Cu2Mn2AsPb in P4mm by PBEsol -> density of electronic states g(E) within roughly 0.2 eV on either side of the Fermi level 0.477 states/eV per atom, spin polarization near the Fermi level -30.79 %, maximum local spin moment 3.692 Bohr magnetons
Y3Si2Br in P-3m1 by LDA -> density of electronic states g(E) within roughly 0.2 eV on either side of the Fermi level 0.334 states/eV per atom
GeTiCSn in #156 by PBE -> density of electronic states g(E) within roughly 0.2 eV on either side of the Fermi level 0.713 states/eV per atom
PbTiO2Te in #107, at a pressure of 20 GPa by r2SCAN -> density of electronic states g(E) within roughly 0.2 eV on either side of the Fermi level 0.200 states/eV per atom
MnFe3 in #10 by PW91 -> density of electronic states g(E) within roughly 0.2 eV on either side of the Fermi level 0.977 states/eV per atom, Fermi velocity averaged over the Fermi surface 2.695 10⁵ m/s, spin polarization near the Fermi level 46.19 %, maximum local spin moment 2.206 Bohr magnetons
BaAu5 in #191 by revPBE -> density of electronic states g(E) within roughly 0.2 eV on either side of the Fermi level 0.479 states/eV per atom
WMoN2 in #194 by PBE -> density of electronic states g(E) within roughly 0.2 eV on either side of the Fermi level 0.357 states/eV per atom
orthorhombic palladium monosilicide by LDA -> density of electronic states g(E) within roughly 0.2 eV on either side of the Fermi level 0.273 states/eV per atom